DFT results

1. Y2CuFeO5 (space group Pmn2_1, no. 31), transition: Néel: HSE06 fit to orders θ_CW (HSE06, fit to magnetic configurations) -700 K